{"compound": "the reaction Cu(dmap)* → Cu* + dmap* on Al/Cu-terminated θ-CuAl2(101)", "system": "dmap: 1-dimethylamino-2-propoxide", "method": "RPBE//rev-vdW-DF2", "remark": "this method puts whole depositions too far uphill", "reaction energy (each species adsorbed separately) [eV]": -0.08}
{"compound": "alpha-gallium nitride", "system": "(Li_Ga + Mg_Ga) complex, spin magnetic moments of 2 and 1 μB in charge states +1 and 0, respectively", "method": "DD-r2SCAN", "remark": "the same atoms are lower as another defect; from an extrapolated curve; such values missed their lab check", "relaxation energy (charge +1, from the geometry of charge 0) [eV]": 0.93, "Huang Rhys factor (charge +1, from the geometry of charge 0)": 22}
{"compound": "ordered Hf0.5Zr0.5O2", "space_group": "Pc, #7", "system": "(C_O + H_i) complex, O site, 2 Hf + 2 Zr neighbours at a mean 2.19 Å, net moment 1 μB at charge 0 and 0 μB at charge -1, metastable form at charge 0", "method": "HISS + one-dimensional multiphonon theory with HSE06 coupling", "remark": "one charge is never the lowest (negative U); the host also self-traps holes; from an extrapolated curve; other routes probably dominate; such values missed their lab check badly, and real capture can be far faster", "direct multiphonon capture cross-section at 300 K (hole capture at charge -1) [cm²]": 6.7e-23}
{"compound": "titanium nitride (TiN)", "space_group": "Fm-3m, #225", "system": "Cd dissolved, element-rich limits at μ_i = μ_i(pure element) or where a vacancy formation energy reaches zero, other compounds neglected", "method": "r2SCAN", "remark": "not checked against measurements", "equilibrium activation energy of diffusion as an interstitial, from its most stable site (Ti-rich) [eV]": 9.65, "equilibrium activation energy of diffusion as an interstitial, from its most stable site (N-rich) [eV]": 11.86}
{"compound": "clean Cu(111) surface", "system": "intact adsorbed NbF5, areal coverage of 1.14 per square nanometer", "method": "r2SCAN on r2SCAN+rVV10 geometries", "work function with the adsorbate [eV]": 5.14}
{"compound": "silicon carbide (SiC)", "space_group": "P63mc, #186", "system": "Sc_Si at the C core of the vacancy-type Frank partial, polytype 4H, Burgers vector b = 1/4[0001], line sense ⟨11-20⟩, fault lying in (0001), best core structure located, defects 12.3 Å apart along the core", "method": "r2SCAN", "distance from Sc to its nearest atom (at the core, charge -1) [Å]": 2.10, "Löwdin charge of Sc (at the core, charge -1) [e]": 1.04, "distance of its best site from the core's centre (charge -1) [Å]": 2.5, "excess Voronoi volume of its best site in the clean core (charge -1) [%]": 10.4}
{"compound": "shorted metal-ferroelectric-metal structure of Pca2_1 Hf0.5Zr0.5O2(001) with Mo(110) as top and bottom electrodes", "system": "8 cation planes thick, ordered alloy, bcc Mo strained to fit the film, abrupt single-domain model, polarization counted from cubic fluorite, with W in place of all the outermost cations and 1 O added for each outermost cation at its top interface, polarized toward the top interface", "method": "LDA on r2SCAN+rVV10 geometries", "remark": "the same calculation in HSE06 missed its lab check", "electron barrier (interface that the polarization points toward) [eV]": 1.27}
{"compound": "gaseous Ni(dmap)", "system": "name: (1-dimethylamino-2-propoxo)nickel", "method": "binary-encounter-Bethe (BEB) theory on G0W0 levels//ωB97X-D3(BJ)", "remark": "not checked against measurements", "total electron-impact ionization cross section at 50 eV [Å²]": 21.9, "total electron-impact ionization cross section at 70 eV [Å²]": 23.6, "total electron-impact ionization cross section at 100 eV [Å²]": 23.7, "total electron-impact ionization cross section at 200 eV [Å²]": 19.9, "total electron-impact ionization cross section at 500 eV [Å²]": 12.5, "total electron-impact ionization cross section at 1000 eV [Å²]": 7.81}
{"compound": "unmodified TiC (100) surface", "system": "ordered monolayer of the phosphonic acid C12H27O3P (R-PO(OH)2 → RPO3H* + ½ H2, R = dodecyl), 2-molecule cell, 3.06 molecules/nm²", "method": "BEEF-vdW on rev-vdW-DF2 geometries", "remark": "not checked against measurements", "reaction energy per molecule (from the uncoated surface and the gas, negative if favourable) [eV]": -2.08, "work function of the uncoated surface [eV]": 4.65}
{"compound": "amorphous Ga-Zn oxide (Ga:Zn = 5:1)", "system": "O atom (bonded to 3 Ga; 3.21 Å from the defect) at interstitial H (charge -1; as a hydroxyl; nearest metals Ga at 2.4 Å, Ga at 2.5 Å, Zn at 2.8 Å, Ga at 2.9 Å and Ga at 3.0 Å)", "method": "HSE06 on r2SCAN geometries", "remark": "such values missed their lab check; a learned potential made the glass; metals trap two of the electrons; includes a lasting rearrangement of the glass", "quadrupole coupling C_Q of ¹⁷O [MHz]": 6.24}
{"compound": "HfSiO4", "space_group": "I41/amd", "system": "Ti on Hf's site next to a vacancy of Hf, in its lowest form at each charge", "method": "HSE06", "remark": "not checked against measurements", "relaxation volume (charge -2, Fermi level at the valence band top) [Å³]": 1.7, "relaxation volume (charge -2, Fermi level at the conduction band bottom) [Å³]": -6.2, "slope of the formation energy with tensile biaxial strain in the (001) plane (charge -2, Fermi level at the valence band top) [meV/%]": -5, "slope of the formation energy with tensile strain under uniaxial stress along [100] (charge -2, Fermi level at the valence band top, minimum over orientations) [meV/%]": -65, "slope of the formation energy with tensile strain under uniaxial stress along [100] (charge -2, Fermi level at the valence band top, maximum over orientations) [meV/%]": 60}
{"compound": "amorphous Si52N56H16 (a model of Si-rich SiN:H at 13 at.% H concentration)", "system": "reaction Si-H + H2 → Si-H + H2 of one molecule with one Si-H bond, typical bond, 1.49 Å, Si bonded to 1 H, 1 N, 2 Si, leaving H bonded to 1 Si", "method": "transition-state theory on r2SCAN+rVV10", "remark": "not checked against measurements; the glass is a bond-switching model; other bonds change too; no tunnelling or back reaction", "log10 of the prefactor in s⁻¹ (including the zero-point term, 900 °C)": 12.7}